Benchmark for YbF2 (Fm-3m)

Density
- calculated, r²SCAN: 8.22 g/cm³
- calculated, r2SCAN+rVV10: 8.35 g/cm³
- calculated, PBE: 7.79 g/cm³
- experiment: 7.985 g/cm³ (cubic)

Formation energy
- calculated, PBE: -3.651 eV/atom
- calculated, r²SCAN: -4.026 eV/atom
- calculated, r2SCAN+rVV10: -4.074 eV/atom
- experiment: -1184 kJ/mol, or -4.09 eV/atom (formation enthalpy, 298 K)